gaseous ClO3F⁺, doublet, cation of: fluorotrioxochlorine | ωB97X-D3(BJ) | largest oxygen–chlorine–oxygen bond angle 123 degrees